DFT results

GeAs2Te4 in R-3m (-1.2% uniaxial strain parallel to [1-100]) was studied in LDA, where its total energy per atom referenced to zero strain equals 0.952 meV atom⁻¹ and its σ_uniaxial (tensile > 0) equals -0.960 GPa. BaIrNiCu in R3m ((0001) biaxial strain, ε = +0.8%) was studied in PET-OMat-S (machine-learned potential), where its total energy per atom referenced to zero strain equals 2.086 meV atom⁻¹ and its mean in-plane stress (negative in compression) equals 1.953 GPa.